Calculated properties

Crystal & Space group & Method & Formation energy [eV per atom] \\
\hline
Cd4 O1 Se3 & P-43m & r²SCAN & -0.79 \\
LiZrRuBi & F-43m & GGA-PBEsol & -0.40 \\
HfZrTiN3 & P-6m2 & r2SCAN+SOC & -1.82 \\
Ca1 F6 Sn1 & Fm-3m & LDA & -3.35 \\